First-principles data

crystal, system, theory, remark, "minimum segregation energy over all sites, relative to an interstitial site in bulk Mo (negative if bound) [eV]"
C solute at the Σ9(114)[1-10] STGB in bcc Mo, one solute atom per 0.84 nm², r2SCAN meta-GGA, this method missed its lab check, -2.74